In2AlGaP3As (Cm, no. 8)
functional: optB88-vdW
remark: doubtful: it includes the strain energy of another functional's geometry
energy of mixing ΔE_mix (reference states: In2Ga2P3As and In2Al2P3As, both in space group Cmm2): 1.047 meV/atom